[RPBE at r2SCAN's lattice] 4H-SiC [P63mc], Mg on Si's site next to Si on C's site, 4H polytype, charge +4, Cs symmetry, local vibrational mode: the highest of 2 found about its light atoms, mostly of atoms other than the defect's Si, in a phonon gap (remark: its lab check passed, but had no case like this; further local modes may be missing): ω_harm = 649 cm^-1
[PBEsol on rescaled r2SCAN geometries] PtAl2 [Fm-3m], phosphorus trapped by the aluminum vacancy, P with 4 Pt and 6 Al neighbors (remark: not checked against measurements; the lowest interstitial has a host atom off its site, which may take a high barrier to reach; in the undisturbed crystal it would dissolve less, bind to vacancies much more strongly and perhaps move faster): ZPE-uncorrected E_bind(P_i–vacancy) with attraction taken as positive = 1.61 eV, trapping energy of interstitial phosphorus at the vacancy (positive if trapping is favourable, including r2SCAN zero-point energy) = 1.61 eV
[CCSD(T)//ωB97X-D3(BJ)] protonolysis reaction Mo(OH)2Cl2(g) + H2O(g) → Mo(OH)3Cl(g) + HCl(g) (remark: the same calculation in ωB97M-V missed its lab check on transition metals' reaction enthalpies): 298 K reaction enthalpy = 27.7 kJ mol⁻¹
[B3LYP-D4/C-PCM] the first intermediate in the aqueous cleavage of the Si-N bond of Si(NHSiH3)2(NH2)-NHSiH3 (a cluster model of silicon nitride) by OH⁻ with N(CH3)4⁺, 3 further explicit waters, etchant at 1 mol/L, its parts already together, associative path; at this point: adduct: Si–N_LG distance (LG: leaving group) = 1.762 angstrom, d(Si–O) of the new bond = 1.863 angstrom, angle between the newly bound group and the leaving group at the reaction center = 90 deg
[r²SCAN] rutile SnO2 [P42/mnm], vacancy of O, net spin 0 μB at charge +2 and 1 μB at charge +1 (remark: from an extrapolated curve; such barriers missed their lab check, and real ones can be far lower): classical electron capture barrier at charge +2 from the configuration coordinate diagram = 0.04 eV, electron capture barrier from Marcus theory (initial charge state +2) = 0.05 eV, Marcus activation energy for hole capture by the defect in charge state +1 = 0.14 eV
[r2SCAN+rVV10] Zr(NMe2)4 adsorbed on fluorinated bixbyite In2O3(111), with 3.4 bridging F per nm², not dissociated, surface concentration 0.56E14 cm-2 (remark: a bond of the surface opens): Bader charge on the adsorbate (net, positive for electron loss) = 0.33 e, vacuum energy level shift on adsorption = -1.14 eV
[r2SCAN ΔSCF on r2SCAN+rVV10 geometries] bare W(110) surface, surface W atom (bonded to 10 W, and to Mg of the adsorbate; 0.1 Å below the adsorbate-free surface's top heavy atom; one of 2 alike) beside intact adsorbed MgCp2, adsorbate coverage of 0.88 per nm² (remark: its lab check passed, but had no case like this; partly dissociated, with a bond stretched by over 18%): W 4f7/2 binding energy (referenced to the Fermi level, calibrated to one measured line) = 30.86 eV, ΔE_B(W 4f7/2) relative to the substrate line = -0.53 eV, initial-state contribution to the W 4f7/2 core-level shift relative to the substrate peak = -0.37 eV, final-state (screening) contribution to the W 4f7/2 binding energy shift from the substrate line = -0.16 eV
[r²SCAN] WC [P-6m2], suspended (0001)-oriented film, 1.28 nm in thickness,, 9 atomic layers thick, W-terminated top and bottom, top side covered with 6.8 ordered N adatoms per nm², current in the [1-100] direction at 300 K (remark: not checked against measurements): conductance per unit width in the ballistic limit (Fermi energy shifted by -0.2 eV) = 7.47 G₀/nm, conductance per unit width in the ballistic limit (Fermi energy shifted by -0.1 eV) = 7.15 G₀/nm, conductance per unit width in the ballistic limit (Fermi energy shifted by +0.1 eV) = 6.71 G₀/nm, conductance per unit width in the ballistic limit (Fermi energy shifted by +0.2 eV) = 5.49 G₀/nm
[rev-vdW-DF2] (0001) surface of β-Si3N4 bearing 6.0 NH2 and 6.0 NH per square nanometer, band of the antisymmetric Si-N stretch of N bonded to Hf and two Si (one mode per cell) at the reacting site before the step N-HfCl3* + N2H4 → N-HfCl2(NHNH2)* + HCl (earlier: HfCl4 binds at N-H and loses Cl as HCl), cell covering 1.5 square nanometres: mean bond distance of the stretching bonds = 1.714 angstrom
[dielectric-dependent r2SCAN hybrid on r2SCAN geometries] AlAs [F-43m], Al vacancy at the Al core of the 30° Shockley partial, Burgers vector 1/6⟨112⟩, line along ⟨110⟩, glide plane (111), core structure: glide set, with its core atoms paired along the line, one defect per 16.1 Å of line (remark: the same calculation in r2SCAN missed its lab check in Si; the core shifts or is rebuilt, so it depends on the defects' spacing; includes the potential of a charged line, which depends on the cell): binding energy to the dislocation (positive = attractive) for a mid-gap Fermi level, charge state +1 at the core and -2 in the bulk = 2.85 eV
[r2SCAN+rVV10] amorphous phase of CaMgSi2O6, reaction Ca-O + HF → Ca-F + H-O of one molecule with one Ca-O bond, at a single 2.31 Å bond chosen for a low-lying transition state, where the attacked Ca has 6 O neighbours and the leaving O has 1 Si and 2 Ca neighbours at 108° and 132° to that bond, in the product (remark: a learned potential made the glass; other bonds change too; the molecule falls apart with no barrier; the attacked bond doesn't fully break): Bader charge on Ca at the site of attack = 1.67 e, Bader charge of the leaving oxygen = -1.52 e, partial charge (Bader) on the molecule's F = -0.87 e, Bader charge of the transferred hydrogen = 0.67 e
[RPBE//rev-vdW-DF2] reaction Ni(Cp)* → Ni* + (Cp)* on Ni/Si-terminated NiSi(111) precovered with 10.4 O per nm², 1.16 nm² of surface per periodic cell (remark: the layer has a lower arrangement that the search missed; the saddle has no imaginary mode on a rigid slab; the surface itself rearranges; counts from the reactant's rearranged layer; the top may be too high, as its layer is in a higher form than the reactant's; the search may have missed a lower arrangement of the layer; may include a further rebuilding of the surface): E_TS(covered) − E_TS(clean), both relative to the gas phase = 0.26 eV